First-principles data

Within DFT-r2SCAN, one bromine atom introduced into the amorphous Ti37Al27C36 structure (cell average, transition state limiting the easiest long-range path) (remark: a learned potential made the glass) is found to have a d_min(Br–host) of 2.41 Å and a Br coordination number of 5.